BLYP+D3 gives Au$_2$CdSiS$_2$Se$_2$ in Fmm2 a cell volume per atom of 23.9 A^3/atom.
Stillinger-Weber (force field) gives Cd$_3$Zn$_5$Se$_4$Te$_4$ in R3m (under uniaxial strain of -1.5% in the [0001] direction) a cell volume per atom of 27.1 A^3/atom.
PET-OMat-S (machine-learned potential) gives zinc-blende SiGe in F$\bar{4}$3m (under uniaxial strain of +1% in the [001] direction) a cell volume per atom of 22.1 A^3/atom.
MACE-MPA-0 (machine-learned potential) predicts that the La-Fe compound LaFe in Cmcm has a cell volume per atom of 24.1 A^3/atom.
r²SCAN+SOC predicts that the Sc-Ru-Cu compound Sc$_2$RuCu in Fm$\bar{3}$m has a cell volume per atom of 16.5 A^3/atom.
optB86b-vdW predicts that Ta5NbC3 in P31m has a cell volume per atom of 13.9 A^3/atom.
r2SCAN predicts that the tin mercury zinc telluride SnHg$_2$ZnTe$_4$ in P$\bar{4}$m2 has a cell volume per atom of 35.9 A^3/atom.
PBEsol gives the Nb-Ru-Mo compound Nb$_4$Ru$_2$Mo$_3$ in P$\bar{3}$m1 a cell volume per atom of 15.8 A^3/atom.
r2SCAN predicts that the sodium bismuth titanium oxide NaBiTi$_2$O$_6$ in P4mm has a cell volume per atom of 12.6 A^3/atom.
MACE-MPA-0 (machine-learned potential) gives the yttrium scandium nitride YSc$_4$N$_5$ in R$\bar{3}$m (under uniaxial strain of -2% in the [1$\bar{1}$00] direction) a cell volume per atom of 12.0 A^3/atom.
r²SCAN+D3(BJ) gives the molybdenum niobium tin sulfide Mo$_2$NbSnS$_8$ in Amm2 (under uniaxial strain of -0.8% in the [001] direction) a cell volume per atom of 19.6 A^3/atom.
PBE+U predicts that Gd2ZnBi2 in Ibam has a cell volume per atom of 29.1 A^3/atom.